Computed values

compound	space group	theory	result
(411) Hg3Zr5 surface	I4/mcm	r2SCAN	work function 3.87 eV
(10-14) Tm2GeTe surface	R-3m	r2SCAN	surface formation energy 0.71 J m-2
Mg2Al2S5	P-3m1	r²SCAN+rVV10	compression modulus 47 GPa
GdBiS3	R3c	r²SCAN+rVV10	electron density-of-states effective mass 3.46 m₀; density of states effective mass of holes mdh 0.51 m₀; smallest vertical gap to the next band up among states near the conduction band edge 0.00 eV; electron effective mass in the lightest direction 0.64 m₀; effective electron mass mn* in the direction of largest mass 1.15 m₀; abs(Ec↑ − Ec↓) 0.00 eV